Crystal	Symmetry	System	Method	Remark	Result
Y-Ru-Sn compound YRu4Sn6	I-42m, no. 121	(001)-oriented surface, 14.7 Å thick	PBEsol	-	D(E) averaged from about 0.2 eV below to about 0.2 eV above EF 0.482 states/eV per atom
CaFeNiSi2 (calcium iron nickel silicide)	I-4m2, no. 119	(100)-oriented surface, 11.6 Å thick	r2SCAN	doubtful	D(E) averaged from about 0.2 eV below to about 0.2 eV above EF 0.467 states/eV per atom; near-EF spin polarization 17.16 %; highest spin moment of any atom 2.478 μB